DFT results

trigonal CdMgS₂ (space group P3m1), In dopant on a Cd site (InCd) (site 2 of 3), 1 out of 9
functional: HSE06 hybrid DFT
remark: doubtful: it includes the strain energy of another functional's geometry
substitution energy: 1.42 eV

monoclinic Ni₂PdSe₂ (space group C2/m), Mg dopant on a Ni site (MgNi), 1 out of 16
functional: PET-OMat-S (machine-learned potential)
substitution energy: -0.84 eV

rhombohedral BrClO₆Tl₂ (space group R3m)
functional: DFT (PBEsol)
harmonic mean of the directional hole effective masses: 1.543 m0
VRH shear modulus G: 9.84 GPa
Young's modulus E in the Hill approximation: 25.14 GPa
elastic stiffness constant C11: 43.80 GPa
elastic stiffness constant C12: 18.31 GPa
elastic stiffness constant C13: 13.02 GPa

cotunnite-type manganese difluoride (space group Pnma), (001) surface, slab thickness = 6.9 Å
functional: HSEsol
remark: not the ground state
largest local spin magnetic moment μ_spin: 4.414 μB